First-principles data

The reaction O-AlEt2* + H2 → O-AlHEt* + C2H6 (co-reactant's ligand exchange; following O-H* + AlEt3 → O-AlEt2* + C2H6; the grafted Al is bonded to one O and one OH of the surface) on low-cristobalite SiO2(101) carrying 4.9 single (Q³) SiOH groups per 100 Å² (A_cell = 1.63 nm²) was studied in HSE06-D3(BJ)//r2SCAN+rVV10 with a CCSD(T) cluster correction (remark: not checked against measurements), where its initial-state adsorption energy ΔE_ads (negative if energetically favourable) equals -0.08 eV, its ΔE_rxn (separated reactants → separated products) equals -0.27 eV and its reaction energy ΔE_r before product desorption, referenced to the separated reactants equals 0.13 eV.